Simulation summary

DFT-LDA gives a (010)-oriented Cs2BaCd2O4 surface (#12) (4.0 Å thick film) an electron affinity of 1.1 eV.